Compound & Symmetry & Case & Theory & Remark & Result \\
\hline
AgScSe2 & P-3m1 & - & r2SCAN & - & average Ag vibrational frequency ωav 58 1/cm; average Sc vibrational frequency ωav 189 1/cm; average Se vibrational frequency ωav 137 1/cm \\
TlPt2S3 & P-3m1 & at 600 K & r2SCAN & - & median mean free path of heat-carrying phonons 7.7 nm; thermal-conductivity-weighted median phonon group velocity 1.5 km s⁻¹; median τph (heat carriers) 5.6 ps \\
Y3CuO6 & P-1 & free carriers (electrons) & r2SCAN with spin–orbit coupling & The undoped crystal's own electrons and holes change the coefficient by 10 μV/K or more up to 10¹⁹ per cm³ at 900 K, and the second set's often at heavier doping and lower temperature too. Those values hang on the gap, and on giving electrons and holes the same relaxation time. r2SCAN usually makes a gap too narrow. HSE06 gives these bands a gap of 2.26 eV & S at carrier concentration 1e+18 cm⁻³ and T = 600 K -714 uV/K; S at carrier concentration 1e+19 cm⁻³ and T = 600 K -516 uV/K; S at carrier concentration 1e+20 cm⁻³ and T = 600 K -320 uV/K; S at carrier concentration 1e+21 cm⁻³ and T = 600 K -134 uV/K \\
Na4UO5 & I4/m & - & r2SCAN & without LO-TO splitting & highest Γ-point phonon frequency 676 1/cm \\
CuInGeS4 & I-4 & - & HSE06 & - & high-frequency dielectric constant 5.90; n 2.43; Δn 0.020; reflectance R (hν < Eg) 0.174; electronic contribution to the polarizability 23.2 Å³ per formula unit \\
YAuTe2 & Ima2 & - & r2SCAN+rVV10 and r2SCAN & signs depend on the cell's orientation & piezoelectric stress coefficient e15 -0.04 C/m2; piezoelectric stress coefficient e24 -0.01 C/m2; piezoelectric stress coefficient e31 -0.49 C/m2; piezoelectric stress coefficient e32 -0.07 C/m2; piezoelectric stress coefficient e33 -0.12 C/m2 \\
KNdTe2 & R-3m & - & r2SCAN+rVV10 & - & specific heat at constant volume at 298 K 0.223 J/g·K \\
Co21Ge2B6 & Fm-3m & - & r2SCAN & - & pressure coefficient of the highest-frequency mode 4.2 cm-1/GPa; −∂ln ν/∂ln V for the topmost phonon mode 1.73; minimum phonon Gruneisen parameter with a low-frequency cutoff of 50 cm-1 -0.15; B0 237 GPa \\
YScO2Se & P21/m & holes & HSE06 with spin–orbit coupling & - & S at carrier concentration 1e+18 cm⁻³ and T = 600 K 633 uV/K; S at carrier concentration 1e+19 cm⁻³ and T = 600 K 435 uV/K; S at carrier concentration 1e+20 cm⁻³ and T = 600 K 242 uV/K; S at carrier concentration 1e+21 cm⁻³ and T = 600 K 75 uV/K \\
BaAlH5 & Pna21 & holes & r2SCAN with spin–orbit coupling & - & S at carrier concentration 1e+18 cm⁻³ and T = 300 K 522 uV/K; S at carrier concentration 1e+19 cm⁻³ and T = 300 K 325 uV/K; S at carrier concentration 1e+20 cm⁻³ and T = 300 K 145 uV/K; S at carrier concentration 1e+21 cm⁻³ and T = 300 K 39 uV/K \\
Ca2Pd2In & C2/c & - & r2SCAN & - & per-axis rms displacement of Ca atoms from equilibrium at 298 K 0.109 Å; per-axis rms displacement of Pd atoms from equilibrium at 298 K 0.104 Å; per-axis rms displacement of In atoms from equilibrium at 298 K 0.099 Å \\
As2SO6 & P21212 & - & r2SCAN+rVV10 and r2SCAN & - & frequency of the strongest Raman-active phonon 258 1/cm; area percentage of the strongest Raman peak 22; scattering efficiency of the strongest Raman line 220 ×10⁻⁹ per cm per sr; total Raman efficiency S_tot 1000 ×10⁻⁹ per cm per sr; ⟨ε∞⟩ 3.28 \\
wurtzite magnesium selenide & - & - & r2SCAN+rVV10 & - & spontaneous polarization Ps 50.6 μC/cm²; upper limit of the energy barrier to polarisation reversal 47.7 meV/atom; upper bound to the double-well depth of the polar distortion 40.4 meV/atom; upper limit on the intrinsic ferroelectric switching field Esw 20.1 MV/cm; nonpolar reference energy per atom above the polar state 40.4 meV/atom \\
AgCN4H4 & P-1 & - & r2SCAN+rVV10 & - & per-axis rms displacement of Ag atoms from equilibrium at 0 K 0.053 Å; per-axis rms displacement of C atoms from equilibrium at 0 K 0.068 Å; per-axis rms displacement of N atoms from equilibrium at 0 K 0.074 Å; per-axis rms displacement of H atoms from equilibrium at 0 K 0.137 Å \\
BeGeAsP & I212121 & - & r2SCAN & - & rms displacement of Be along one axis at 0 K 6.6 pm; rms displacement of Be along one axis at 300 K 8.9 pm; rms displacement of P along one axis at 0 K 4.7 pm; rms displacement of P along one axis at 300 K 7.5 pm; rms displacement of Ge along one axis at 0 K 3.9 pm; rms displacement of Ge along one axis at 300 K 7.5 pm \\
Al2Te2IBr & Cm & - & r2SCAN & - & Fröhlich-model mass m* of valence-band holes 1.0 m_0; Frohlich mass (electron) 0.64 m_0 \\